Calculated properties

PET-OMat-S (machine-learned potential) run on Hf2RePt (Cmmm, #65) finished: Hill shear modulus = 83.80 GPa, Hill-averaged Young's modulus = 219.0 GPa, elastic tensor component C11 = 306.4 GPa, elastic tensor component C12 = 130.2 GPa, elastic tensor component C13 = 134.1 GPa, elastic tensor component C33 = 288.3 GPa
DFT-HSE06 run on lacroixite (NaAlPO4F), Ge incorporated on the P sublattice (Ge_P), substituted fraction x = 1/4 finished: unit-cell edge length a = 6.510 angstrom, cell length b = 8.377 angstrom, unit-cell parameter c = 6.985 angstrom, mean distance between the dopant and its 4 nearest neighbours = 1.740 angstrom, ΔV/V (per-atom volumes) = 3.290 %